Computed values

Task: estimate the SevenNet-0 (machine-learned potential) result for LaCoNiGa5 (space group C2/c).
Answer: formation energy -0.50 eV atom⁻¹

Task: estimate the DFT (LDA) result for lead disulfide (PbS2) (space group P42/nmc) (remark: doubtful: it relaxed to a cell whose proportions differ from the given one's by over 8%).
Answer: G_Hill 13.16 GPa, Hill Young's modulus E_H 35.83 GPa, C11 79.94 GPa, C12 29.78 GPa, C13 38.61 GPa and C33 40.34 GPa